{"formula": "Bi2CoTiO6", "sg": "Pm", "xc": "r2SCAN+U", "field gradient Vzz (Co) [×10²¹ V/m²]": -8.32, "field gradient's asymmetry (Co)": 0.28, "quadrupole coupling size (Co) [MHz]": 84.5, "highest NQR line (Co) [MHz]": 18.0, "field gradient Vzz (Ti) [×10²¹ V/m²]": -1.12, "field gradient's asymmetry (Ti)": 0.98}
{"formula": "orthorhombic Ba3Sr3Mg2", "sg": "#71", "xc": "DFT-r2SCAN", "remark": "metallic, and in good metals electrons carry most of the heat", "bulk over shear modulus": 1.48, "longitudinal sound speed [km/s]": 2.84, "transverse sound speed [km/s]": 1.69, "mean sound speed [km/s]": 1.88, "Debye temperature [K]": 151, "minimum lattice thermal conductivity [W/(m K)]": 0.25}
{"formula": "triclinic K2Au(HF2)F4", "sg": "#2", "xc": "r2SCAN shifted to the HSE06 gap", "refractive index at 589 nm (at 42° from b)": 1.40, "refractive index at 589 nm (at 47° from c)": 1.52, "refractive index at 589 nm (at 54° from a)": 1.53}
{"formula": "hexagonal Ba3MnN3", "sg": "#176", "xc": "r2SCAN with spin–orbit coupling", "orbital moments (spins along c, Mn) [μB]": -0.017, "orbital moments (spins along a, Mn) [μB]": -0.001}
{"formula": "orthorhombic LaZnAl", "sg": "#46", "xc": "DFT-r2SCAN", "reflectance (450 nm) [%]": 62, "reflectance (550 nm) [%]": 58, "reflectance (633 nm) [%]": 57, "reflectance (650 nm) [%]": 57}
{"formula": "KV(CO3)(PO4)", "sg": "P21", "xc": "r2SCAN+U", "other spins edge below the valence band top [eV]": 0.74, "other spins edge above the conduction band bottom [eV]": 0.82}
{"formula": "tetragonal La2Rh3IrSi4", "sg": "#115", "xc": "DFT-r2SCAN", "resistivity times mean free path along worst axis [×10⁻¹⁶ Ω m²]": 22.7}
{"formula": "Rb3MnF5", "sg": "I4/mcm", "xc": "r2SCAN+U", "mean electron effective mass [electron masses]": 0.56}
{"formula": "cubic Sr3PBr3", "sg": "#214", "xc": "DFT-HSE06", "calculated band gap [eV]": 2.71}
{"formula": "monoclinic CaBi", "sg": "#12", "xc": "r2SCAN+rVV10", "mean interband ε2 from 800 to 2500 nm": 7.4}
{"formula": "monoclinic C12H13N3O4", "sg": "#9", "xc": "DFT-HSE06", "calculated least direct gap [eV]": 4.03, "calculated band gap with spin-orbit coupling [eV]": 4.00}
{"formula": "Mg2AuGa2", "sg": "C2/m", "xc": "DFT-r2SCAN", "mean Bader charge (Mg) [e]": 1.57, "mean Bader charge (Au) [e]": -1.88, "mean Bader charge (Ga) [e]": -0.63}
{"formula": "rhombohedral RbOsBr6", "sg": "#166", "xc": "r2SCAN+rVV10", "formation energy [eV per atom]": -0.68}
{"formula": "monoclinic Sc2AuZn2", "sg": "#8", "xc": "DFT-r2SCAN", "absorption of a small sphere in water (400 to 700 nm) [μm²/μm³]": 21, "absorption of a small sphere in water (700 to 1350 nm) [μm²/μm³]": 5.0}
{"formula": "orthorhombic La6Ir4Ag", "sg": "#63", "xc": "DFT-r2SCAN", "states at the Fermi level [per eV per atom]": 0.54}
{"formula": "tetragonal CoPt3", "sg": "#123", "xc": "DFT-r2SCAN", "log moment slope with log volume": 0.28, "hydrostatic bulk modulus [GPa]": 250}
{"formula": "Pd4Cu3Ga2", "sg": "P-3m1", "xc": "DFT-r2SCAN", "absorption of a small sphere in water (400 to 700 nm) [μm²/μm³]": 27, "absorption of a small sphere in water (700 to 1350 nm) [μm²/μm³]": 3.7}
{"formula": "orthorhombic Y2Ga3Al3", "sg": "#47", "xc": "DFT-r2SCAN", "interband ε2 (3 eV)": 16, "interband ε2 (5 eV)": 7.2}
{"formula": "hexagonal TiCrGe", "sg": "#189", "xc": "DFT-r2SCAN", "field gradient Vzz (Ti) [×10²¹ V/m²]": -1.95, "field gradient's asymmetry (Ti)": 0.75, "quadrupole coupling size (Ti) [MHz]": 11.6, "highest NQR line (Ti) [MHz]": 2.35, "field gradient Vzz (Cr) [×10²¹ V/m²]": 1.11, "field gradient's asymmetry (Cr)": 0.49}
{"formula": "monoclinic MgZnBi", "sg": "#12", "xc": "r2SCAN+rVV10", "colour CIELAB (L*)": 80, "colour CIELAB (a*)": 1, "colour CIELAB (b*)": -4, "colour CIELAB (C*)": 4}
{"formula": "monoclinic C8H5BrN4", "sg": "#14", "xc": "r2SCAN+rVV10", "calculated band gap [eV]": 2.94}
{"formula": "orthorhombic DyPtAl", "sg": "#62", "xc": "DFT-r2SCAN", "mean Bader charge (Dy) [e]": 1.59, "mean Bader charge (Pt) [e]": -3.10, "mean Bader charge (Al) [e]": 1.51}
{"formula": "tetragonal Y2FeAgC", "sg": "#123", "xc": "DFT-r2SCAN", "bulk modulus [GPa]": 99}
{"formula": "HfCuGa", "sg": "P63mc", "xc": "DFT-r2SCAN", "mean Bader basin volume (Hf) [Å³]": 14.5, "mean Bader basin volume (Cu) [Å³]": 16.0, "mean Bader basin volume (Ga) [Å³]": 17.8}